Ca3Cu8Ga3 (space group P-1), Sc substituting for Ca (15-fold site), 1 in 6
functional: HISS
density of electronic states g(E) within roughly 0.4 eV on either side of the Fermi level: 0.321 states/eV per atom

SnAsS (space group P-1)
functional: vdW-DF2
average volume per atom: 31.3 Å³/atom

ordered In$_{0.125}$Ga$_{0.875}$Te$_{0.25}$Se$_{0.75}$ (space group P1), S at the Te position (STe) (next to 1 Ga and 2 In), 1 in 4
functional: rVV10
lattice constant a: 3.923 Å
b: 6.797 Å
cell length c: 16.91 Å
average distance from the impurity site to the 3 nearest atoms: 2.500 Å
relative change in mean atomic volume: -2.022 %

Cu2CoIrS4 (space group Pm)
functional: TASK
remark: doubtful
m$_e$*: 0.56 mₑ

MgLaAu2Zn2(10-10) (space group P-3m1), 7.8 Å film
functional: r²SCAN
specific surface energy: 1.15 J m-2

Au$_3$In$_4$Bi$_3$ intermetallic (space group P3m1)
functional: MS-B86bl
density of electronic states g(E) within roughly 0.4 eV on either side of the Fermi level: 0.408 states/eV per atom

trirutile-type nickel tantalate (100) surface, 9.5 Å film
functional: PBEsol
net spin moment: 0.22 Bohr magnetons per atom

Ba2LaRuO6 (space group R-3), Ge substituting for Ru, 1 in 4
functional: MACE-MPA-0 (machine-learned potential)
remark: not the ground state
substitution energy E$_{sub}$: -1.61 eV